Simulation summary

Within r²SCAN shifted to the HSE06 gap, ordered Ta₀.₅Nb₁.₅S₃ [P6₃22] is found to have a long-wavelength refractive index of 4.08, an electronic contribution to the dielectric constant of 16.6, a n at 589 nm of 4.62, a long-wavelength refractive-index anisotropy of 0.111, a Δn at 589 nm of 0.494 and a lowest photon energy with direct absorption coefficient α_dir ≥ 1 μm⁻¹ of 1.01 eV.
Within r²SCAN+rVV10, AgGe₃Te₄ [Imm2] is found to have a N(EF) of 0.38 per eV per atom.
Ta₄Nb₃Mo [P4/mmm] was studied in r2SCAN, where its calculated band-gap energy (incl. SOC) equals 0.00 eV.
Within r2SCAN, PdPt6Sn [P4/mmm] is found to have a lightness (L*) of 83, a CIELAB red-green coordinate a* of -1, a CIELAB yellow-blue coordinate b* of 4 and a colour coordinate C* (CIELAB) of 4.
Within r2SCAN, ScPd2Bi [Fm-3m] is found to have a Sc 3d partial density of states at the Fermi level per eV per Sc atom of 0.60, a Pd 4d partial density of states at the Fermi level per eV per Pd atom of 0.13, a Bi 6s partial density of states at the Fermi level per eV per Bi atom of 0.033 and a Bi 6p partial density of states at the Fermi level per eV per Bi atom of 0.15.
Within r²SCAN+rVV10, RbTlHgCl₄ [P2₁/m] is found to have an effective mass of electrons of 1.40 mₑ.
Within r2SCAN, Y₄Ag [I4/m] is found to have a volume per atom of 30 Å^3/atom.
Within r²SCAN+rVV10, Nb₅Te₈ [C2/m] is found to have a distance between the nearest niobium and tellurium atoms of 2.73 Å.
Within r²SCAN+rVV10, Y₂Bi [P4/nmm] is found to have a lightness (L*) of 68, a CIELAB red-green coordinate a* of 0.00, a CIELAB yellow-blue coordinate b* of 0.00 and a colour coordinate C* (CIELAB) of 0.00.
SrPt2Sn2 [P21/m] was studied in r2SCAN, where its platinum 5d occupation number per atom equals 9.2, its DOS-weighted average of E − EF over occupied Pt 5d states equals -3.43 eV, its tin 5s occupation number per atom equals 1.5, its DOS-weighted average of E − EF over occupied Sn 5s states equals -7.72 eV, its tin 5p occupation number per atom equals 2.9 and its DOS-weighted average of E − EF over occupied Sn 5p states equals -3.30 eV.
Within r2SCAN, takedaite (Ca₃(BO₃)₂) is found to have a pressure derivative of the band gap of 72.1 meV/GPa, a calculated band-gap deformation potential dE_g/d ln V of -6.23 eV, a calculated V(∂Eg^dir/∂V) of -6.59 eV and a B of 86.4 GPa.
ZrCuAg [P-6m2] was studied in r2SCAN, where its plasma frequency equals 4.95 eV, its RMS Fermi velocity equals 5.02 ×10⁵ m/s, its λ × ρ0 equals 10.8 ×10⁻¹⁶ Ω m², its lowest plasma frequency ωp equals 4.57 eV, its highest plasma frequency ωp in any direction equals 5.63 eV and its ρλ along the most favorable axis equals 8.63 ×10⁻¹⁶ Ω m².
Within r2SCAN, YAu₂Ga₂ [P4/nmm] is found to have a C_abs/V of a small sphere in water (400–700 nm) of 21 μm²/μm³ and a C_abs/V of a small sphere in water (700–1350 nm) of 5.7 μm²/μm³.
Within r²SCAN+rVV10, Tl₂GdP₂S₇ [C2/m] is found to have a thallium 6s occupation number per atom of 1.9, a mean energy of the filled thallium 6s states measured from the valence band edge of -3.74 eV, a thallium 6p occupation number per atom of 0.8, a gadolinium 5d occupation number per atom of 1.7, a gadolinium 4f occupation number per atom of 7.1 and a mean energy of the filled gadolinium 4f states measured from the valence band edge of -4.44 eV.
Within r2SCAN, UNiC₂ [P4/nmm] is found to have an interband ε2 at 3 eV of 15 and an interband ε2 at 5 eV of 6.0.
CaPaCl₆ [R3̄] was studied in r²SCAN+rVV10, where its conduction-band effective mass parallel to the ab plane equals 6.8 mₑ and its effective electron mass in the c direction equals 6.2 mₑ.